CoPtN (space group P4/mmm), (201) surface
functional: r2SCAN
surface energy: 1.07 J/m²

TlY$_2$Cl$_7$ (space group P2$_1$/c), (102) surface
functional: r2SCAN+rVV10
surface energy: 0.28 J/m²

HgMoO$_4$ (space group C2/c), (001) surface
functional: r2SCAN+U
surface energy: 0.47 J/m²

Na2GeO3 (space group Cc), (110) surface
functional: r2SCAN
surface energy: 0.57 J/m²

Mn$_5$SiB$_2$ (space group I4/mcm), (213) surface
functional: r2SCAN
surface energy: 2.32 J/m²

Ta$_{35}$WN$_{18}$ (space group Cm), (112) surface
functional: r2SCAN
surface energy: 3.08 J/m²

LiAl$_{16}$Te$_8$S$_{16}$ (space group Cm), (110) surface
functional: r2SCAN
surface energy: 0.43 J/m²

Na$_2$La$_2$Hf$_5$Be$_{11}$ (space group R$\bar{3}$m), (0001) surface, another cut
functional: r2SCAN+rVV10
surface energy: 0.24 J/m²

Na$_2$ScSbSe$_4$ (space group R$\bar{3}$m), (01$\bar{1}$8) surface
functional: r2SCAN+rVV10
surface energy: 0.44 J/m²

AuRhS$_2$ (space group R3m), (11$\bar{2}$0) surface
functional: r2SCAN+rVV10
surface energy: 0.80 J/m²

TaPt5Si (space group P4/mmm), (001) surface
functional: r2SCAN
surface energy: 1.31 J/m²

LiMgB$_3$C$_3$ (space group R$\bar{3}$c), (0001) surface
functional: r2SCAN
remark: may be polar
surface energy: 1.36 J/m²

BaIrO$_3$ (space group C2/c), (110) surface
functional: r2SCAN
surface energy: 0.84 J/m²

InHf3Se6 (space group P-31m), (0001) surface
functional: r2SCAN+rVV10
surface energy: 0.15 J/m²

Hg$_2$CdSeS$_2$ (space group Imm2), (010) surface
functional: r2SCAN
surface energy: 0.26 J/m²

α-SnS (space group Pnma), (100) surface
functional: r2SCAN
surface energy: 0.12 J/m²

VRe$_4$B$_3$ (space group I4/mcm), (112) surface
functional: PBEsol
surface energy: 3.03 J/m²

Sr$_3$NTe (space group Pm$\bar{3}$m), (210) surface
functional: PBEsol
surface energy: 0.36 J/m²

Li$_6$Ga$_5$N$_7$ (space group R3m), (01$\bar{1}$2) surface
functional: r2SCAN
remark: may be polar
surface energy: 1.42 J/m²

LiGaSe$_2$ (space group P2/m), (001) surface
functional: r2SCAN+rVV10
surface energy: 0.11 J/m²

SrMg$_2$N$_2$ (space group P$\bar{3}$m1), (01$\bar{1}$2) surface
functional: r2SCAN+rVV10
surface energy: 1.20 J/m²

GeSi (space group Pnma), (101) surface
functional: r2SCAN+rVV10
surface energy: 1.52 J/m²

TiSi2-type TiGe$_2$, (001) surface
functional: LDA
surface energy: 1.88 J/m²

Lu4Pd3 (space group I4/mmm), (105) surface
functional: r2SCAN
surface energy: 1.31 J/m²

fcc Fe (space group Fm-3m), (211) surface
functional: r2SCAN
remark: perhaps lowered by a distortion
surface energy: 2.26 J/m²
lab value: Fe (γ, Fm-3m): mean surface energy 2.1 J/m² (polycrystal)

hexagonal CoNiP (space group P-62m), (20-21) surface, no spin
functional: r2SCAN
surface energy: 2.12 J/m²

Mg$_4$Ir$_7$Si$_6$ (space group Im$\bar{3}$m), (211) surface
functional: r2SCAN
surface energy: 1.72 J/m²

Ga$_2$O$_3$ (space group P6$_3$/mmc), (21$\bar{3}$0) surface
functional: r2SCAN
surface energy: 1.30 J/m²

Cu$_6$GaO$_8$ (space group Immm), (001) surface
functional: r2SCAN+U+rVV10
remark: may be polar
surface energy: 1.11 J/m²

ScZr$_2$Ge$_3$ (space group Cmcm), (113) surface
functional: r2SCAN
surface energy: 1.21 J/m²

Cs$_3$SnTe$_3$ (space group C2/c), (11$\bar{1}$) surface
functional: r2SCAN
surface energy: 0.17 J/m²

LaScGe (space group I4/mmm), (001) surface
functional: r2SCAN
surface energy: 0.63 J/m²